Computed values

r2SCAN + T-matrix and Boltzmann transport predicts that palladium replacing silicon (Pd(Si)) in 3C-SiC (F4̄3m) (defects of charge +2 at 1 × 10²⁰ cm⁻³, no scattering by free electrons or holes) (remark: this method missed its lab check on dopants that give free carriers; the defect's scattering is probably a little low; may not be converged in the phonon mesh) has a κ_lat at 300 K with the defect modeled as a pure force-constant perturbation of 310 W/mK.

PBEsol (partly with r2SCAN force constants) + T-matrix and Boltzmann transport gives niobium replacing aluminum (Nb(Al)) in corundum (Al₂O₃) (q = +2, defect density 1×10²⁰ cm⁻³, without phonon-carrier scattering, orientational average) (remark: the same calculation in r2SCAN missed its lab check on dopants that give free carriers; the defect's scattering is probably a little low; may not be converged in the phonon mesh) a κ_lat at 300 K with boundary scattering (L = 20 nm) of 10.1 W/mK, a κ_lat at 300 K with boundary scattering (L = 100 nm) of 15.3 W/mK and a κ_lat at 300 K with boundary scattering (L = 1000 nm) of 21.7 W/mK.

r2SCAN + T-matrix and Boltzmann transport gives an interstitial iron atom (Feᵢ) in monoclinic Ga₂O₃ (isotropic average, defect density 1e20 cm-3, +1 charge state, 3 unpaired spins, electron-phonon scattering not included) (remark: this method missed its lab check on dopants that give free carriers; the defect's scattering is probably a little low; leaves out scattering by the defect's spin or reorientation; rough, as an atom is too loosely held to be harmonic) a phonon thermal conductivity at 300 K including only the defect's force-constant perturbation and not its mass of 14.3 W/mK.

HSE06 (partly with r2SCAN force constants) + T-matrix and Boltzmann transport gives sodium replacing indium (Na(In)) in ZnInGaO₄ (R3m) (ordered structure, charge state -2, phonon-carrier scattering neglected, defect concentration 1×10²⁰ cm⁻³, directionally averaged) (remark: the same calculation in r2SCAN missed its lab check on dopants that give free carriers; the change in the bonds probably reaches beyond the atoms calculated; the real, disordered material conducts heat much less well) a lattice thermal conductivity at 300 K with defect scattering from the mass difference only of 23.6 W/mK.